{"formula": "Sr2US4", "sg": "Pbam, orthorhombic", "xc": "r2SCAN+rVV10", "absolute difference between majority- and minority-spin VBM energies [eV]": 1.57, "energy separation between the spin-up and spin-down conduction band minima [eV]": 0.91}